We ran r2SCAN+U on GdCrRuO6 (space group Cc) and found that its principal EFG component Vzz at the Gd site is -7.97 ×10²¹ V/m², its gadolinium electric field gradient (EFG) asymmetry parameter is 0.38, its modulus of the gadolinium nuclear quadrupole coupling e²Qq/h is 245 MHz, its highest nuclear quadrupole resonance frequency of gadolinium is 125 MHz, its principal EFG component Vzz at the Cr site is -6.97 ×10²¹ V/m² and its chromium electric field gradient (EFG) asymmetry parameter is 0.07. When Ni6AsTe2 (space group I4mm) is calculated with r2SCAN meta-GGA, the principal EFG component Vzz at the As site is -2.70 ×10²¹ V/m², the arsenic electric field gradient (EFG) asymmetry parameter is 0.00, the modulus of the arsenic nuclear quadrupole coupling e²Qq/h is 20.3 MHz and the highest nuclear quadrupole resonance frequency of arsenic is 10.2 MHz. When intermetallic BaPt₅Sn₂ (space group #71) is calculated with r2SCAN meta-GGA, the principal EFG component Vzz at the Ba site is 7.26 ×10²¹ V/m², the barium electric field gradient (EFG) asymmetry parameter is 0.38, the modulus of the barium nuclear quadrupole coupling e²Qq/h is 41.5 MHz, the highest nuclear quadrupole resonance frequency of barium is 21.2 MHz, the principal EFG component Vzz at the Sn site is 14.4 ×10²¹ V/m² and the tin electric field gradient (EFG) asymmetry parameter is 0.17. When KPrTe2 (space group R-3m) is calculated with r2SCAN+rVV10, the principal EFG component Vzz at the K site is -0.62 ×10²¹ V/m², the potassium electric field gradient (EFG) asymmetry parameter is 0.00, the modulus of the potassium nuclear quadrupole coupling e²Qq/h is 0.907 MHz, the highest nuclear quadrupole resonance frequency of potassium is 0.454 MHz, the principal EFG component Vzz at the Te site is -0.039 ×10²¹ V/m² and the tellurium electric field gradient (EFG) asymmetry parameter is 0.00. We ran r2SCAN meta-GGA on CuBe₂GaS₄ (copper beryllium gallium sulfide) (space group #121) and found that its principal EFG component Vzz at the Cu site is -0.68 ×10²¹ V/m², its copper electric field gradient (EFG) asymmetry parameter is 0.00, its modulus of the copper nuclear quadrupole coupling e²Qq/h is 3.60 MHz, its highest nuclear quadrupole resonance frequency of copper is 1.80 MHz, its principal EFG component Vzz at the Be site is 0.104 ×10²¹ V/m² and its beryllium electric field gradient (EFG) asymmetry parameter is 0.00. When KTcH₂Br₈ (space group #2) is calculated with r2SCAN+rVV10, the principal EFG component Vzz at the K site is -1.23 ×10²¹ V/m², the potassium electric field gradient (EFG) asymmetry parameter is 0.93, the modulus of the potassium nuclear quadrupole coupling e²Qq/h is 1.79 MHz, the highest nuclear quadrupole resonance frequency of potassium is 1.02 MHz, the principal EFG component Vzz at the Tc site is -4.12 ×10²¹ V/m² and the technetium electric field gradient (EFG) asymmetry parameter is 0.33. When Mn₂RhS₄ (manganese rhodium sulfide) (space group #74) is calculated with r2SCAN meta-GGA, the principal EFG component Vzz at the Rh site is 1.58 ×10²¹ V/m² and the rhodium electric field gradient (EFG) asymmetry parameter is 0.60. We ran r2SCAN meta-GGA on ScMoNi6 (space group Pmm2) and found that its principal EFG component Vzz at the Sc site is 0.45 ×10²¹ V/m², its scandium electric field gradient (EFG) asymmetry parameter is 0.83, its modulus of the scandium nuclear quadrupole coupling e²Qq/h is 2.38 MHz, its highest nuclear quadrupole resonance frequency of scandium is 0.473 MHz, its principal EFG component Vzz at the Mo site is 3.11 ×10²¹ V/m² and its molybdenum electric field gradient (EFG) asymmetry parameter is 0.49. We ran r2SCAN meta-GGA on MgCoRu2C (space group P4/mmm) and found that its principal EFG component Vzz at the C site is 0.75 ×10²¹ V/m² and its carbon electric field gradient (EFG) asymmetry parameter is 0.00. We ran r2SCAN meta-GGA on CuAl3As2Se2 (space group P-4m2) and found that its principal EFG component Vzz at the Cu site is -1.28 ×10²¹ V/m², its copper electric field gradient (EFG) asymmetry parameter is 0.00, its modulus of the copper nuclear quadrupole coupling e²Qq/h is 6.82 MHz, its highest nuclear quadrupole resonance frequency of copper is 3.41 MHz, its principal EFG component Vzz at the As site is 0.64 ×10²¹ V/m² and its arsenic electric field gradient (EFG) asymmetry parameter is 0.86. We ran r2SCAN+rVV10 on Rb₄La₃AcSe₈ (rubidium lanthanum actinium selenide) (space group #166) and found that its principal EFG component Vzz at the La site is 4.29 ×10²¹ V/m², its lanthanum electric field gradient (EFG) asymmetry parameter is 0.23, its modulus of the lanthanum nuclear quadrupole coupling e²Qq/h is 21.3 MHz, its highest nuclear quadrupole resonance frequency of lanthanum is 4.55 MHz, its principal EFG component Vzz at the Ac site is 11.8 ×10²¹ V/m² and its actinium electric field gradient (EFG) asymmetry parameter is 0.00. When Ca2RhSn2 (space group C2/m) is calculated with r2SCAN meta-GGA, the principal EFG component Vzz at the Rh site is 4.26 ×10²¹ V/m² and the rhodium electric field gradient (EFG) asymmetry parameter is 0.71.